Calculated properties

Within DD-PBE0, a-Sn-Zn-O (Sn:Zn = 1:2) containing an H_i defect (154-atom sample no. 2, Fermi level at the conduction band minimum, against ½H2) (remark: a learned potential made the glass; not checked against measurements; corrected for the glass's own relaxation) is found to have a formation energy at the most stable site in charge state +1 of -0.93 eV.